First-principles data

unpassivated (110) face of rutile-structured GeO2, ordered monolayer of the carboxylic acid C7H6O2 (R-COOH → RCOO* + H*, R = phenyl, H* on a surface anion), 1-molecule cell, 2.8 molecules/nm² by rev-vdW-DF2 (remark: sensitive to the slab's thickness) => average number of molecule–surface bonds 2 per molecule, mean O_ads–Ge_surf bond length 2.01 Å
pristine Au(111), ordered monolayer of the sulfonic acid C6H6O3S (R-SO3H → RSO3* + ½ H2, R = phenyl), 1-molecule cell, 3.43 molecules/nm² by rev-vdW-DF2 (remark: without the herringbone reconstruction) => average number of molecule–surface bonds 3 per molecule, mean O_ads–Au_surf bond length 2.40 Å